Simulation summary

formula; space group; theory; result; measured
rhombohedral H2N6Zr7; R-3m; r2SCAN; "density 7.00 g/cm3; energy above the convex hull of competing phases 3 meV/atom; cohesive energy of the solid 6.57 eV atom⁻¹; N(EF) 0.17 per eV per atom"; -
rock-salt CsH; Fm-3m; r²SCAN+rVV10; "density 3.58 g/cm3; cohesive energy of the solid 1.85 eV atom⁻¹"; density = 3.42 g/cm³ (cubic, 298 K), cohesive energy = 82.7 kcal/mol (298 K)
LiScIrP; F-43m; r2SCAN; "density 8.18 g/cm3; energy above the convex hull of competing phases 262 meV/atom; cohesive energy of the solid 4.87 eV atom⁻¹"; -
AgBe3AlO5; R-3m; r2SCAN; "density 4.75 g/cm3; energy above the convex hull of competing phases 23 meV/atom; cohesive energy of the solid 5.84 eV atom⁻¹"; -
hexagonal B2BiSZr4; P-6m2; r2SCAN; "density 7.16 g/cm3; energy above the convex hull of competing phases 30 meV/atom; cohesive energy of the solid 6.06 eV atom⁻¹; N(EF) 0.38 per eV per atom"; -
BaGaSnH; R3m; r2SCAN; "density 5.37 g/cm3; energy above the convex hull of competing phases 72 meV/atom; cohesive energy of the solid 3.17 eV atom⁻¹"; -
trigonal C7K2N; P3m1; r2SCAN; "density 1.92 g/cm3; energy above the convex hull of competing phases 46 meV/atom; cohesive energy of the solid 6.12 eV atom⁻¹; N(EF) 0.19 per eV per atom"; -
tetragonal MgPd5Te2; I4/mmm; PBEsol; "density 8.80 g/cm3; energy above the convex hull of competing phases 36 meV/atom; N(EF) 0.63 per eV per atom"; -